Computed values

crystal, symmetry, system, theory, remark, result
orthorhombic MnSnSb2O8, Cmmm, "neutral O self-interstitial, supercell size: 24 atoms", r²SCAN+rVV10, not the ground state, average DOS within approximately ±0.4 eV of the Fermi level 0.134 states/eV per atom; spin polarisation of the electronic states near the Fermi level 87.21 %; cell spin magnetic moment 9.815 μB; maximum atom-resolved spin moment 4.185 μB
hexagonal Sc2Fe3Si(10-10), P63/mmc, 4.2 Å slab, PBEsol, -, total magnetic moment per atom 0.92 Bohr magnetons per atom
tetragonal Ag2Al(100), P4/nmm, 5.7 Å slab, r²SCAN+SOC, -, average DOS within approximately ±0.2 eV of the Fermi level 0.293 states/eV per atom
tetragonal Ti3Ru2Fe, P4/mmm, -, PBEsol, -, C44 80.25 GPa; polycrystalline Poisson's ratio ν (Hill average) 0.296